Calculated properties

Calculations on K-site Cs in KNaCd₂Sb₂ (space group P-3m1, #164) (substitution level 1/4) with B3LYP (remark: doubtful: it relaxed to a cell whose proportions differ from the given one's by over 8%) yield a theoretical widest gap near the Fermi level of 0.888 eV and a theoretical gap between filled and empty levels of 0.888 eV. Calculations on a sheet of In₂S₂Se (space group R-3m, #166) (2-layer stack) with r2SCAN+D3(BJ) (remark: doubtful: the cells may differ in a second way, such as a distortion that only some of them made, so their differences needn't come from the stated change) yield a mean electron mass of 0.28 m_e.